Calculations on threefold-coordinated F adjacent to Sn and Sc in polar HfO₂ at Δμ(O) = −2 eV with VASP (PBEsol, Makov-Payne) yield a trap depth of the first electron of 1.17 eV, a relaxation energy for the first trapped electron of 1.13 eV, an optical depth of the first trapped electron of 2.30 eV and an E_bind of 0.261 eV.